{"compound": "tetragonal Ga3InAs4", "space_group": "I-42m", "method": "PBEsol", "minimum optical phonon frequency ω_min at the Γ point (imaginary modes negative) [cm-1]": 63.62}